First-principles data

We ran r2SCAN on BiSn2Ca5(001) [I4/mcm] and found that its adsorption energy of whole NH3 in r2SCAN is -0.92 eV.